{"compound": "loss of one H atom from adsorbed CH2CHC(C)O to the Mo(321) surface, leaving CHCHC(C)O* and H*", "method": "rev-vdW-DF2", "remark": "not checked against measurements", "reaction energy for separately adsorbed reactants and products [eV]": -0.57}
{"compound": "reaction 3 Rh(CH2CHCH2)3(g) + 4 SiH3N(CH3)2(g) → Rh3Si4(s) + 9 CH3CHCH2(g) + 4 CH3NCH2(g) + 7/2 H2(g)", "method": "optB88-vdW//rev-vdW-DF2", "remark": "this method missed its lab check, putting depositions too far uphill", "reaction energy from total electronic energies [eV]": -5.02, "reaction free energy ΔG(T = 200 °C, p_i = 1 bar for each gas) [eV]": -12.39, "reaction free energy ΔG(T = 300 °C, p_i = 1 bar for each gas) [eV]": -13.86, "reaction free energy ΔG(T = 400 °C, p_i = 1 bar for each gas) [eV]": -15.32}
{"compound": "*RhCl3 + *Si → *RhCl2 + *SiCl on Rh(111)", "method": "RPBE//rev-vdW-DF2", "remark": "this method puts whole depositions too far uphill", "reaction energy for separately adsorbed reactants and products [eV]": -0.75}
{"compound": "amorphous AlF3", "system": "reaction Al* + 3 F* + 3 C2H6(g) → Al vacancy + Al(C2H5)3(g) + 3 HF(g) at a top Al atom (originally bonded to 5 F), 1.39 nm² cell", "method": "HSE06-D3(BJ)//r²SCAN+rVV10", "remark": "r2SCAN+rVV10 missed its lab check on which materials etch; one site of one small amorphous model", "overall reaction energy, normalised to the number of atoms removed [eV]": 9.80}
{"compound": "the reaction CH2OH* → HCHO* + H* on Si-terminated MnP-type RhSi(011) (axes b < a < c)", "method": "harmonic transition-state theory on RPBE//rev-vdW-DF2", "log10(k_f/s⁻¹) at 200 °C": 4.2, "log10(k_f/s⁻¹) at 300 °C": 5.5, "log10(k_f/s⁻¹) at 400 °C": 6.4, "log10 k_b (s⁻¹ per site, unit coverages) at 300 °C": 3.9}
{"compound": "amorphous InGaZnO4 of low density (5.24 g/cm³)", "system": "In atom (bonded to 5 O; 3.09 Å from the defect) at an O vacancy (charge 0; the missing O was bonded to 1 In, 1 Ga and 1 Zn; nearest metals Zn at 1.6 Å, Ga at 1.8 Å, In at 2.5 Å, Zn at 2.6 Å and In at 3.1 Å)", "method": "LAK on r²SCAN geometries", "remark": "such values missed their lab check, which had only other elements; a learned potential made the glass; the sign means little, as η is near 1", "¹¹⁵In NQCC (C_Q) [MHz]": -157}
{"compound": "cation-codoped polar orthorhombic ZrO2 containing Y (6.25% of cation sites) and Ta (6.25% of cation sites)", "system": "stress-free, one quasi-random Zr28Y2Ta2O64 cell, uniform polarization reversal with oxygen crossing the cation planes, through Pbcm", "method": "DFT-PBEsol", "remark": "the same calculation in r2SCAN+rVV10 missed its lab check; real films switch at far lower fields", "intrinsic coercive field from the maximum slope of the switching path, forward [MV/cm]": 14.6, "homogeneous-switching coercive field from the path's steepest slope, backward [MV/cm]": 14.8}
{"compound": "gaseous BrNO⁺", "system": "doublet, cation of: nitrosyl bromide", "method": "ωB97X-D3(BJ)", "interatomic distance d(N-O) [Å]": 1.071, "interatomic distance d(N-Br) [Å]": 2.667, "bond angle ∠(Br–N–O) [degrees]": 115}
{"compound": "HfO2(001) (monoclinic, hydroxylated, 7.6 bridging OH/nm²)", "system": "band of the symmetric C-H stretch of CH3 bonded to Si (3 modes per cell) at the reacting site after the step O-H* + SiMe3(NMe2) → O-SiMe3* + HNMe2, 1.1 nm² cell", "method": "r²SCAN+rVV10", "remark": "such values missed their lab check in r2SCAN+rVV10; the product may have lower forms", "harmonic vibrational frequency (intensity-weighted average) [cm⁻¹]": 3006, "0→1 transition wavenumber (Morse oscillator estimate) [cm⁻¹]": 2879, "harmonic wavenumber after deuteration (H → D) [cm⁻¹]": 2160}
{"compound": "OH-covered SiO2 (0001) surface (α-quartz model) with 9.7 silanediol-type hydroxyls per nm², counted as OH", "system": "etch step (*O)2Si(OH)2 + HF(g) + H2O(g) → (*O)SiF(OH)2 + *OH + H2O(g) (HF breaking the Si-O back bond, with H2O as the proton's relay), 1.44 nm² cell", "method": "transition-state theory on r²SCAN+rVV10", "remark": "this method missed its lab check on barriers; the products lie above the transition state", "log10 of the surface reaction rate constant in s⁻¹ at 25 °C, from the adsorbed state": -13.0, "log10 of the surface reaction rate constant in s⁻¹ at 250 °C, from the adsorbed state": -2.6, "log10 of the surface reaction rate constant in s⁻¹ at 600 °C, from the adsorbed state": 2.9}
{"compound": "vacancy-compensated antipolar Pbca-Hf0.5Zr0.5O2 (6.25 cation% Gd, 3.12 cation% Ti, 1.56% of O sites vacant)", "system": "stress-free, one quasi-random Zr15Hf14Gd2TiO63 cell", "method": "HSE06 on r²SCAN+rVV10 geometries", "remark": "not checked against measurements; 4f levels left out", "calculated band-gap energy (counting any defect levels) [eV]": 4.88}
{"compound": "OH-covered Cu2O(100) (5.6 bridging OH per nm²), a model for native Cu oxide", "system": "reaction OH* + H2 → H* + H2O, 1.43 nm² cell, gas at 10 Pa", "method": "transition-state theory on r²SCAN+rVV10", "remark": "this method missed its lab check on barriers", "log10 of the net turnover frequency in s⁻¹ at 150 °C, neglecting competing reactions": -8.4, "log10 of the net turnover frequency in s⁻¹ at 250 °C, neglecting competing reactions": -6.2, "log10 of the net turnover frequency in s⁻¹ at 350 °C, neglecting competing reactions": -4.7, "log10 of the net turnover frequency in s⁻¹ at 450 °C, neglecting competing reactions": -3.6}
{"compound": "SiO2 on Si(110)", "system": "O atom (bonded to 2 Si at 1.61 to 1.62 Å with an angle of 153°; 2.5 Å from the defect's centre; 4.9 Å into the amorphous SiO2 from the interface) at an O vacancy (charge 0; 5.5 Å into the amorphous SiO2 from the interface) in a stack", "method": "r²SCAN ΔSCF on HSE06 geometries", "remark": "atoms' shifts narrowly missed their lab check; one small model of the interface", "O 1s CLS vs. the same atom with the defect absent [eV]": -0.13}
{"compound": "splitting of AlH(CH3)Cl* into AlHCl* + CH3* on the mixed aluminum/iridium-terminated IrAl(110) surface", "method": "harmonic transition-state theory on optB88-vdW//rev-vdW-DF2", "remark": "the same calculation in rev-vdW-DF2 missed its lab check on barriers", "log10 of the reaction probability per gas-surface collision at 300 °C": 0.0}
{"compound": "bare (0001) face of cobalt", "system": "inhibitor layer of ethanol (bound by EtOH → C2H5O* + ½ H2), 1.47 nm² cell", "method": "rev-vdW-DF2//r²SCAN+rVV10", "remark": "r2SCAN+rVV10 missed its lab check on layers' densities and losses", "saturation uptake per unit area, until sites run out or further molecules gain over 0.5 eV less than the first [molecules per nm²]": 5.4}
{"compound": "AlN (aluminum nitride)", "system": "N-site O (O_N)", "method": "DD-RSH-CAM", "remark": "this charge state isn't settled", "shortest O–Al separation, defect charge -1 [Å]": 1.74, "Δr(O) from the lattice site, q = -1 [Å]": 0.90}